Simulation summary

When Al2RuCu (space group Fm-3m) is calculated with DFT-PBEsol, the average DOS within approximately ±0.2 eV of the Fermi level is 0.398 states/eV per atom, the mean carrier speed at the Fermi energy is 6.908 10⁵ m/s, the Hill-averaged shear modulus G_H is 56.49 GPa, the Young's modulus (Voigt–Reuss–Hill average) is 153.0 GPa, the elastic stiffness c11 is 200.9 GPa and the elastic stiffness c12 is 162.4 GPa.
When ordered Ba2Zn0.5Cd0.5 (space group #65) (-3% biaxial strain in the (001) plane) is calculated with DFT-PBEsol, the average DOS within approximately ±0.2 eV of the Fermi level is 1.058 states/eV per atom, the strain energy is 8.242 meV atom⁻¹ and the half-trace of the in-plane stress tensor (compression negative) is -1.102 GPa.
When CaLaPt (space group #63) is calculated with DFT-PBEsol, the average DOS within approximately ±0.2 eV of the Fermi level is 0.820 states/eV per atom, the Hill-averaged shear modulus G_H is 16.72 GPa, the Young's modulus (Voigt–Reuss–Hill average) is 44.22 GPa, the Poisson's ratio (Voigt–Reuss–Hill average) is 0.323, the polycrystalline longitudinal elastic wave velocity v_l is 3.048 km s⁻¹ and the transverse wave speed c_T in a polycrystalline solid is 1.559 km s⁻¹.
When B2 PdCu (space group #221) (-1.5% biaxial strain in the (111) plane) is calculated with DFT-PBEsol, the average DOS within approximately ±0.2 eV of the Fermi level is 0.937 states/eV per atom, the mean carrier speed at the Fermi energy is 3.229 10⁵ m/s, the strain energy is 6.754 meV atom⁻¹ and the half-trace of the in-plane stress tensor (compression negative) is -5.666 GPa.
We ran DFT-HSE06 on NbRu3B (space group #221) and found that its average DOS within approximately ±0.2 eV of the Fermi level is 0.208 states/eV per atom, its Hill-averaged shear modulus G_H is 195.8 GPa, its Young's modulus (Voigt–Reuss–Hill average) is 482.8 GPa, its elastic stiffness c11 is 640.6 GPa, its elastic stiffness c12 is 132.1 GPa and its elastic stiffness c44 is 164.2 GPa.
When Mo3Cr (space group #223) is calculated with DFT-r2SCAN, the average DOS within approximately ±0.2 eV of the Fermi level is 0.568 states/eV per atom, the Hill-averaged shear modulus G_H is 109.0 GPa, the Young's modulus (Voigt–Reuss–Hill average) is 288.4 GPa, the elastic stiffness c11 is 531.6 GPa, the elastic stiffness c12 is 141.9 GPa and the elastic stiffness c44 is 72.33 GPa.
When ordered TaSi0.5Ge1.5 (space group #156) is calculated with DFT-r2SCAN, the average DOS within approximately ±0.2 eV of the Fermi level is 0.689 states/eV per atom.
When Mg2Zr2Zn (space group #139) is calculated with optB86b-vdW, the average DOS within approximately ±0.2 eV of the Fermi level is 0.711 states/eV per atom.